First-principles data

We ran r2SCAN ΔSCF on r2SCAN+rVV10 geometries on a surface Si atom (bonded to 2 Si, and to O of the adsorbate; 0.3 Å above the adsorbate-free surface's top heavy atom) beside reacted MoO2Cl2 (split into ClMoO2 (on Si) and Cl (on Si)) on bare Si(111), with adatoms and rest atoms (2×2) (coverage 0.65 per nm²) (remark: its lab check passed, but had no case like this; the real surface's full reconstruction is left out; other products may be lower; less sure, as electrons probably drifted into a level that the hole pulls down) and found that its core-level Si 2p3/2 binding energy (from the vacuum level of the adsorbate-free surface, calibrated to one measured line) is 104.89 eV, its core-level Si 2p3/2 binding-energy shift (relative to the substrate's own line) is 0.82 eV and its final-state (screening) part of the Si 2p3/2 shift (relative to the substrate's own line) is 0.06 eV.